Calculated properties

PBEsol ΔSCF on HSE06+D3(BJ) geometries run on amorphous HfO2 on single-layer WSe2, Hf atom (bonded to 8 O at 1.93 to 2.74 Å; 1.9 Å from the defect's centre; 2.9 Å into the amorphous HfO2 from the interface) at an O dangling bond (backed by two Hf) (charge -1; 1.5 Å into the amorphous HfO2 from the interface) in a stack (remark: atoms' shifts narrowly missed their lab check; one small model of the interface; the frozen core made Hf's shifts 21% too large in test molecules) finished: ΔE_B(Hf 4f) referenced to the average line position inside the a-HfO2 layer without the defect = 0.08 eV, Hf 4f ΔBE (initial-state part, ref. mean BE inside a-HfO2 without the defect) = 0.13 eV, core-hole screening part of the hafnium 4f XPS peak shift from the mean position inside the defect-free amorphous HfO2 layer = -0.05 eV
HSE06-D3(BJ)//r2SCAN+rVV10 run on GaF3(01-12) surface at its five-coordinated site, ligand transfer F* + SiCl2(CH3)2 → Cl* + SiFCl(CH3)2, which hands Cl to a top Ga atom (originally bonded to 5 F), in-plane supercell area: 2.01 nm2 (remark: r2SCAN+rVV10 missed its lab check on barriers) finished: reaction barrier with respect to the adsorbed reactant = 0.50 eV, transition-state energy vs. reactants at infinite separation = -0.48 eV, reverse barrier from the adsorbed products = 0.94 eV
r2SCAN-D4//ωB97X-D3(BJ) run on gas-phase dissociative electron attachment e⁻ + LaCl2(SMe) → LaCl(SMe) + Cl⁻ (remark: not checked against measurements) finished: thermodynamic threshold energy at 0 K = 1.74 eV
transition-state theory on r2SCAN+rVV10 (no better than guessing on published processes) run on natively oxidised molybdenum (modelled by amorphous MoO3 with 4.1 OH per square nanometre) against amorphous SiO2 with 4.1 OH per square nanometre, initial uptake of (ethylcyclopentadienyl)(pyrrolyl)ruthenium with no inhibitor, p_precursor = 10 Pa (remark: this method missed its lab check on sticking probabilities; first steps on ideal surfaces, not a film's selectivity; one patch of a glass that a learned potential made; the limits are for a further step that takes 1 s or no time; the slab has a lower form; this approach missed its lab check on selectivity; uptake on SiO2 is rough; uptake on oxidised Mo is rough) finished: lower end of the estimated range of log10 of the oxidised Mo versus SiO2 uptake-rate ratio at 150 °C = 0.0, upper limit of log10 of the uptake rate on oxidised Mo over that on SiO2 at 150 °C = 7.1
PBEsol run on Co at the Ir(111)/TiN(111) coincidence interface with Ti-terminated TiN, Γ = 1/1.02 atoms/nm², 16:13 interface supercell, twisted by 13.9°, TiN lattice strained 0.8% and 0.8% (remark: the same calculation in r2SCAN missed its lab check; an idealized interface, with no sites tried inside the TiN; the conductor would break within itself first) finished: Rice-Wang change in work of separation per solute atom, solute on the TiN fracture surface (negative if embrittling) = 0.79 eV
rev-vdW-DF2//r2SCAN+rVV10 run on amorphous TiO2 with 4.1 OH per nm², carrying the product of O-H* + Ru(PhEt)(Et-chd) → O-Ru(PhEt)(Et-chd·H)*, reaction Ru(PhEt)(Et-chd·H)* + H2 → Ru(Et-chd·H)(H2)* + PhEt (with the co-reactant's H-H bond parted), 1.46 nm² cell (remark: not checked against measurements; one patch of a glass that a learned potential made; the precursor's own reaction is doubtful) finished: reaction energy between isolated reactants and isolated products = 0.95 eV
scalar-relativistic r2SCAN run on single gas-phase pair of neutral Zr and Tc atoms, lowest state found, referenced to the free atoms (remark: not checked against measurements; r2SCAN's free Zr atom has a configuration that isn't the lowest in CCSD(T); r2SCAN's free Tc atom has a configuration that isn't the lowest in CCSD(T)) finished: pair interaction energy at an interatomic distance of 1 Å = 179.3 eV, pair interaction energy at an interatomic distance of 1.1 Å = 105.8 eV, pair interaction energy at an interatomic distance of 1.2 Å = 61.52 eV, pair interaction energy at an interatomic distance of 1.3 Å = 34.39 eV, pair interaction energy at an interatomic distance of 1.4 Å = 17.68 eV, pair interaction energy at an interatomic distance of 1.5 Å = 7.502 eV
r²SCAN run on amorphous In-Ga oxide (In:Ga = 1:1), O atom (bonded to 1 In and 2 Ga; 3.35 Å from the defect) at an O vacancy holding two H (charge +2; as one H on metal and a hydroxyl; the missing O was bonded to 2 In and 1 Ga; nearest metals Ga at 1.9 Å, In at 2.3 Å, In at 2.3 Å, Ga at 3.6 Å and In at 3.7 Å) (remark: not checked against measurements; a learned potential made the glass; without the cell's charged background, about 0.2 eV higher per unit of positive charge; with the core hole its sign may differ) finished: initial-state contribution to the O 1s binding energy shift from the average over O atoms in the defect-free film = 0.39 eV, ΔE_B(O 1s, initial state) with respect to the same site in the defect-free cell = 0.10 eV
transition-state theory on rev-vdW-DF2//r2SCAN+rVV10 run on clean W(110) surface, reaction MoO2Cl2 → MoO2Cl* + Cl*, 10 Pa gas pressure, 1.13 nm² cell (remark: this method missed its lab check on sticking probabilities; an upper limit; no saddle was found) finished: log10 γ (γ = reaction probability per collision) at 250 °C = 0.0
LAK on r2SCAN geometries run on InGaZnO4 with an amorphous structure, H atom (neighbours Zn at 1.72 Å (which has 3 O), Zn at 1.81 Å (4 O); nearest O at 2.46 and 2.49 Å; H at 2.21 Å) with the most spin in its sphere at an O vacancy holding two H (charge +1; as two H on metals; the missing O was bonded to 1 Ga and 3 Zn; nearest metals Zn at 1.8 Å, Zn at 1.9 Å, Zn at 2.6 Å, Ga at 3.1 Å and In at 3.4 Å) (remark: a learned potential made the glass; the structure isn't a minimum in HSE06; this form is never the stable one in HSE06) finished: isotropic hyperfine coupling a_iso(¹H) = 705 MHz, principal value of A(¹H) with the smallest magnitude = 704 MHz, ¹H hyperfine interaction along the principal axis of second-strongest coupling = 706 MHz, A_max(¹H) (hyperfine principal value of largest magnitude) = 707 MHz
RPBE//rev-vdW-DF2 run on reaction Rh(MeCp)(chd)* + O* → Rh(MeCp)* + cyclo[CH(O)CHCH2CH2CHCH]* on Rh(211), chd: 1,3-cyclohexadiene (remark: the barrier may be too low, as DFT didn't follow the whole path; a lower minimum lies just before the saddle; DFT didn't follow the whole path) finished: activation barrier with respect to the separately adsorbed reactants = 1.68 eV
r²SCAN run on Cl replacing W at the coincidence heterointerface of the tetragonal polymorph of WSi2, (110) face, and the Ta-terminated (0001) face of WC-prototype TaN, Γ = 1/0.71 atoms/nm², 4:9 interface supercell, twisted by 0.2°, TaN lattice strained 3.1% and 2.3% (remark: not checked against measurements; an idealized interface, with no sites tried inside the TaN; the host has moments that may be an artifact; the conductor would break within itself first) finished: segregation energy at the TaN fracture surface relative to substitutional solute in bulk WSi2 (negative if favourable) = -8.50 eV
r2SCAN+rVV10 run on amorphous Al2O3 surface with an OH density of 7.2 nm⁻², (1,3-cyclohexadiene)(p-cymene)ruthenium adsorbed, 1.11 nm² periodic slab model (remark: not checked against measurements; includes a surface proton's move; one patch of a glass that a learned potential made; the slab has a lower form) finished: ΔE_ads for the molecularly adsorbed state (negative = stable) = -1.28 eV
r2SCAN+rVV10 run on Al- and Ta-codoped o-HfO2 (Pca2₁), Al at 12.5% and Ta at 12.5% of the cation sublattice, fully relaxed, single Hf24Al4Ta4O64 SQS (remark: not checked against measurements) finished: unit-cell parameter a = 5.274 Å, lattice constant b = 4.938 Å, c-axis lattice constant = 5.009 Å
HSE06 run on substrate-free 1L-GaSe with one adsorbed Cl atom (remark: such sites, shapes and spins missed their lab check) finished: Cl Bader charge, charge state 0 = -0.61 e, M_tot (spin only, q = -1) = 0.0 μ_B, distance from Cl to the nearest Ga atom, charge state q = -1 = 2.21 Å, Cl height above the top atomic layer in charge state -1 = 2.71 Å, Cl Bader charge, charge state -1 = -0.64 e
optB88-vdW//rev-vdW-DF2 run on the reaction CH3NH2* → CH2NH2* + H* on Ni(111) (remark: not checked against measurements) finished: reaction energy at infinite separation of the adsorbed species = 0.17 eV
r²SCAN run on cubic iridium (No. 225), Pd on Ir's site at the top of the slip by 1/6[11-2] on (111) finished: QTAIM charge of Pd in the site adjacent to the fault plane = 0.04 e, distance between palladium and its closest atom, for Pd on the site nearest the fault plane = 2.701 Å, Bader charge of Pd far from the fault = 0.05 e, shortest bond length of Pd in the bulk-like region away from the fault = 2.738 Å, V_rel (far from the fault) = 0.5 Å3
PBEsol run on zinc-blende AlAs (F-43m), Sn on As's site, charge -1 finished: direction-independent on-site spring constant k of tin = 10.8 eV/Å²
HSE06 on r2SCAN geometries run on orthorhombic molybdenum mononitride (No. 62), migration of the Si interstitial, lattice constants b < c < a (remark: not checked against measurements; the perfect host can distort, which makes this less sure; a hybrid on so coarse a k-mesh is unreliable in a metal) finished: migration barrier E_m (∥ [010]) = 1.83 eV
RPBE//rev-vdW-DF2 run on the reaction CHNH* → CNH* + H* on Si-terminated NbSi2(10-12) finished: activation energy from the adsorbed reactant = 1.13 eV
vdW-DF2 run on Mo(NtBu)2(NMe2)2 adsorbed on Ru(0001), with a quarter layer of O in hcp hollows (2×2), molecularly adsorbed at 0.57 per nm² (remark: not checked against measurements) finished: adsorption energy (negative if bound) = -1.42 eV
ωB97X-D3(BJ) run on gaseous AgCl(CO)⁺, doublet, cation of: carbonylchlorosilver finished: zero-point vibrational energy = 0.212 eV, smallest harmonic wavenumber = 37 cm^-1, maximum harmonic wavenumber ν̃_max = 2349 cm^-1
r2SCAN+rVV10 run on clean Cu(111) surface, reaction [C4H9S]* + MoO2Cl2 → Cl* + [C4H9S]MoO2Cl at a full inhibitor layer of butanethiol (bound by BuSH → C4H9S* + ½ H2; 6.1 per nm²), less one molecule per cell,, 1.48 nm² periodic slab model (remark: not checked against measurements) finished: reaction energy from the separated reactants to the adsorbed products = -0.96 eV, reaction energy between isolated reactants and isolated products = 0.50 eV
HSE06 (relaxed in HSE06) run on an O vacancy in amorphous In-Ga-Zn oxide (In:Ga:Zn = 4:2:3), mean over sites (remark: a learned potential made the glass; not checked against measurements) finished: lowest one-hop vacancy diffusion barrier, q = +2 = 0.60 eV
PBEsol on r2SCAN geometries run on orthorhombic titanium disilicide (No. 70), Pt at the Ti position, element-rich limits at μ_i = μ_i(pure element) or where a vacancy formation energy reaches zero, other compounds neglected (remark: not checked against measurements) finished: solution energy of Pt under Ti-rich conditions, relative to bulk Pt = 1.20 eV, solution energy of Pt under Si-rich conditions, relative to bulk Pt = -0.81 eV
r2SCAN+rVV10//rev-vdW-DF2 run on H atom transfer from adsorbed CHNH to the Si-terminated CoSi2(111) surface, leaving CNH* (remark: not checked against measurements) finished: reaction energy at infinite separation of the adsorbed species = 0.55 eV
r2SCAN-D4//ωB97X-D3(BJ) run on the gas-phase dissociative electron attachment e⁻ + RuOBr3 → RuBr3⁻ + O (remark: not checked against measurements) finished: thermodynamic threshold energy at 0 K = 1.14 eV
r2SCAN ΔSCF on r2SCAN+rVV10 geometries run on β-Si3N4 (0001) facet functionalized with NH2 at 6.0/nm² and NH at 6.0/nm², surface N atom (bonded to H and Si, and to Si of the adsorbate; donating an H bond to N; level with the adsorbate-free surface's top heavy atom) beside the adsorbed product of the step N-SiH2I* + NH3 → N-SiH2(NH2)* + HI (earlier: SiH2I2 binds at N-H and loses I as HI), at a coverage of 0.67/nm² (remark: its lab check passed, but had no case like this; the product may have lower forms) finished: N 1s core-electron binding energy (CEBE) from the adsorbate-free substrate's vacuum level on a scale anchored to one measured line = 401.48 eV, ΔE_B(N 1s) relative to the substrate line = 1.06 eV, initial-state part of BE(N 1s) − BE(substrate N 1s) = 0.56 eV, final-state (screening) contribution to the N 1s binding energy shift from the substrate line = 0.50 eV
r2SCAN on HSE06 geometries run on quartz (silica) (No. 154), N–Mg complex (N_O–Mg_Si), charge +1, spin 1, about C1 symmetry, nucleus: Mg with 4 O at 1.84 to 2.19 Å, part of the defect, 3.49 Å from the atom with the most spin (remark: the isotropic part lacks core polarization) finished: ²⁵Mg Fermi contact term a_iso = 0.13 MHz, anisotropic ²⁵Mg hyperfine coupling constant b (A∥ = a + 2b) = -0.10 MHz
r2SCAN+rVV10 run on one Na atom on free-standing graphene with a divacancy (remark: not checked against measurements) finished: energy barrier for passing through the monolayer from the landing site = 4.07 eV
transition-state theory on optB88-vdW//r2SCAN+rVV10 run on Si(100) (2×1) reconstructed surface with every dimer atom capped by one H, reaction Si-H* + Ru(EtCp)2 → Si-Ru(EtCp)* + EtCpH (Ru(EtCp)2 = bis(ethylcyclopentadienyl)ruthenium) at a full inhibitor layer of butylphosphonic acid (bound by BuPO3H2 + H* → PC4H10O3* + H2; 5.1 per nm²), 10 Pa gas pressure, 1.18 nm² cell (remark: not checked against measurements; a surface atom is drawn up, over an unknown barrier; from a constrained structure, not a true saddle; its electronic state is in doubt; other bonds change too; with estimated vibrations) finished: Arrhenius activation energy at 250 °C, relative to the adsorbed state = 5.83 eV, log10 k_fwd (k_fwd in s⁻¹, adsorbed reactant) at 250 °C = -44.8, log10 γ (γ = reaction probability per collision) at 250 °C = -56.0
LDA run on wurtzite AlN with Zn on 8.33% of the cation sites and Si on 8.33% of the cation sites, (0001) film at -1% biaxial strain, one quasi-random Al40Zn4Si4N48 cell (remark: the same calculation in r2SCAN+rVV10 missed its lab check) finished: kt2 (electromechanical coupling) = 5.1 %